{"compound": "amorphous HfO2 with 6.7 OH per nm²", "system": "reaction O-H* + Hf(NMe2)4 → O-Hf(NMe2)3* + HNMe2 (Hf(NMe2)4 = tetrakis(dimethylamido)hafnium) at a full inhibitor layer of FC6H4NH2 (bound by FC6H4NH2 + OH* → C6H5NF* + H2O; 3.3 per nm²), less one molecule per cell,, 1.19 nm² cell", "method": "HSE06-D3(BJ)//r2SCAN+rVV10", "remark": "not checked against measurements; one patch of a glass that a learned potential made", "apparent barrier (transition state vs. separated reactants) [eV]": -0.58, "ETS − EIS, with the adsorbed state as initial state (IS) [eV]": 0.73, "inhibitor-induced shift in transition-state energy (inhibited minus uninhibited surface, each at its best site) [eV]": 1.48, "adsorbed-product state energy with respect to the isolated reactants [eV]": -1.61, "overall reaction energy, separated reactants to separated products [eV]": -1.58}
{"compound": "pristine Cu(111)", "system": "reaction Hf(NMe2)4 → C8H23HfN4* + H* (by C-H scission; Hf(NMe2)4 = tetrakis(dimethylamido)hafnium) at a full inhibitor layer of butanoic acid (bound by nPrCOOH → C4H7O2* + ½ H2; 6.1 per nm²), 1.48 nm² cell", "method": "rev-vdW-DF2//r2SCAN+rVV10", "remark": "not checked against measurements; a surface atom is drawn up, over an unknown barrier; from a constrained structure, not a true saddle", "apparent barrier (transition state vs. separated reactants) [eV]": 3.24, "ETS − EIS, with the adsorbed state as initial state (IS) [eV]": 3.74}
{"compound": "hydroxylated wurtzite ZnO(0001) (5.6 bridging OH/nm²)", "system": "reaction Ru(tmm)(CO)3 → Ru(tmm)(CO)2* + CO (Ru(tmm)(CO)3 = tricarbonyl(trimethylenemethane)ruthenium) at a full inhibitor layer of (dimethylamino)trimethylsilane (bound by SiMe3(NMe2) + H* → SiC3H9* + C2H7N; 2.8 per nm²), 1.44 nm² cell", "method": "rev-vdW-DF2//r2SCAN+rVV10", "remark": "not checked against measurements; a structure isn't fully relaxed; from a constrained structure, not a true saddle; the polar slab has an unscreened field", "apparent barrier (transition state vs. separated reactants) [eV]": 3.35, "ETS − EIS, with the adsorbed state as initial state (IS) [eV]": 3.68, "inhibitor-induced shift in transition-state energy (inhibited minus uninhibited surface, each at its best site) [eV]": 2.55}
{"compound": "pristine Ru(0001)", "system": "reaction [C9H15N2]* + Ru(EtCp)2 → EtCp* + [C9H15N2]Ru(EtCp)* (Ru(EtCp)2 = bis(ethylcyclopentadienyl)ruthenium) at a full inhibitor layer of 1,3-diisopropylimidazol-2-ylidene (bound by IiPr → C9H15N2* + ½ H2; 1.9 per nm²), 1.57 nm² cell", "method": "r2SCAN+rVV10", "remark": "not checked against measurements; from a constrained structure, not a true saddle", "apparent barrier (transition state vs. separated reactants) [eV]": 5.84, "ETS − EIS, with the adsorbed state as initial state (IS) [eV]": 6.51}
{"compound": "Mo(110), with half a layer of O in threefold hollows (2×1)", "system": "reaction MoO2Cl2 → MoO2Cl* + Cl* at a full inhibitor layer of aniline (bound by aniline → C6H6N* + ½ H2; 3.9 per nm²), less one molecule per cell,, 1.82 nm² cell", "method": "rev-vdW-DF2//r2SCAN+rVV10", "remark": "not checked against measurements; a higher saddle may lie on the way; the inhibitors move aside, over an unknown barrier", "apparent barrier (transition state vs. separated reactants) [eV]": -0.18, "ETS − EIS, with the adsorbed state as initial state (IS) [eV]": 1.43, "inhibitor-induced shift in transition-state energy (inhibited minus uninhibited surface, each at its best site) [eV]": 1.52}
{"compound": "hexagonal-phase La2O3(0001) hydroxylated to 10.0 OH groups/nm²", "system": "reaction Ru(tmm)(CO)3 → RuC7H6O3* (in which the surface's O-H bond parts; Ru(tmm)(CO)3 = tricarbonyl(trimethylenemethane)ruthenium) at a full inhibitor layer of aniline (bound by aniline + OH* → C6H6N* + H2O; 3.3 per nm²), 1.20 nm² cell", "method": "optB88-vdW//r2SCAN+rVV10", "remark": "not checked against measurements; the inhibitors move aside, over an unknown barrier; the slab has a lower form; the surface has many forms, and lower ones may exist", "apparent barrier (transition state vs. separated reactants) [eV]": 0.95, "ETS − EIS, with the adsorbed state as initial state (IS) [eV]": 1.87, "inhibitor-induced shift in transition-state energy (inhibited minus uninhibited surface, each at its best site) [eV]": 1.17}
{"compound": "bare TiN(100)", "system": "reaction [C4H9S]* + WOCl4 → Cl* + [C4H9S]WOCl3* at a full inhibitor layer of butanethiol (bound by BuSH → C4H9S* + ½ H2; 5.6 per nm²), less one molecule per cell,, 1.78 nm² cell", "method": "rev-vdW-DF2//r2SCAN+rVV10", "remark": "not checked against measurements; other bonds change too; the reference layer relaxed to a lower form; the top may be a constrained point on the way into the layer", "apparent barrier (transition state vs. separated reactants) [eV]": -0.19}
{"compound": "a-SiO2 (4.1 OH/nm²)", "system": "reaction O-H* + GaCl3 → O-GaCl2* + HCl at a full inhibitor layer of (dimethylamino)trimethylsilane (bound by SiMe3(NMe2) + H* → SiC3H9* + C2H7N; 2.8 per nm²), less one molecule per cell,, 1.45 nm² cell", "method": "HSE06-D3(BJ)//r2SCAN+rVV10", "remark": "not checked against measurements; one patch of a glass that a learned potential made; the slab has a lower form", "apparent barrier (transition state vs. separated reactants) [eV]": -0.17, "ETS − EIS, with the adsorbed state as initial state (IS) [eV]": 0.94, "inhibitor-induced shift in transition-state energy (inhibited minus uninhibited surface, each at its best site) [eV]": 0.29, "adsorbed-product state energy with respect to the isolated reactants [eV]": -0.58, "overall reaction energy, separated reactants to separated products [eV]": -0.12}